Formula; Space group; experimental value; Method; Result
sodium hexafluorocobaltate(III); Fm3̄m, No. 225; -; DFT (PBEsol); "ρ 3.028 g/cm3; mean nearest-neighbor separation 2.117 Å; cell parameter a 8.096 Å; average distance d_avg from Na to the 6 nearest atoms 2.626 Å"
tetragonal sodium tantalate; -; "a = 5.508, c = 3.882 Å (tetragonal perovskite, powder, sol-gel, 50 nm crystallites, X-ray diffraction); NaTaO3 (perovskite type, Pnma): density 7.119 g/cm³ (X-ray cell volume)"; DFT (PBEsol); "ρ 7.012 g/cm3; mean nearest-neighbor separation 2.086 Å; cell parameter a 5.491 Å; unit-cell parameter c 3.958 Å; average distance d_avg from Ta to the 6 nearest atoms 1.980 Å"
Ta₃NbV₂N₆; P3, No. 143; -; DFT (PBE); "ρ 10.42 g/cm3; mean nearest-neighbor separation 2.038 Å; cell parameter a 5.144 Å; unit-cell parameter c 5.715 Å; average distance d_avg from V to the 3 nearest atoms 2.032 Å; average distance d_avg from Nb to the 3 nearest atoms 2.023 Å"
Rb₂CaCdCl₆; P4/mmm, No. 123; -; DFT-LDA; "ρ 3.251 g/cm3; mean nearest-neighbor separation 2.772 Å; average distance d_avg from Ca to the 6 nearest atoms 2.602 Å; average distance d_avg from Cd to the 6 nearest atoms 2.553 Å"
ZnZr₂PdIn; Cmmm, No. 65; -; DFT (PBE); "ρ 7.961 g/cm3; mean nearest-neighbor separation 2.736 Å; cell parameter a 10.53 Å; cell length b 10.68 Å; unit-cell parameter c 3.481 Å; average distance d_avg from Pd to the 9 nearest atoms 2.827 Å"
TiNbAl₆; Cmmm, No. 65; -; DFT (PBEsol); "ρ 4.020 g/cm3; mean nearest-neighbor separation 2.694 Å; cell parameter a 5.401 Å; cell length b 8.574 Å; unit-cell parameter c 5.399 Å; average distance d_avg from Nb to the 12 nearest atoms 2.815 Å"
Y₃Sb₂P; Immm, No. 71; -; DFT (PBEsol); "ρ 5.688 g/cm3; mean nearest-neighbor separation 2.912 Å; cell parameter a 4.153 Å; cell length b 5.978 Å; unit-cell parameter c 12.73 Å; average distance d_avg from Sb to the 6 nearest atoms 3.028 Å"
MgZnSi₂O₆; R3, No. 146; -; DFT (PBE); "ρ 4.366 g/cm3; mean nearest-neighbor separation 1.832 Å; cell parameter a 4.794 Å; average distance d_avg from Zn to the 3 nearest atoms 1.986 Å; average distance d_avg from Mg to the 3 nearest atoms 2.022 Å"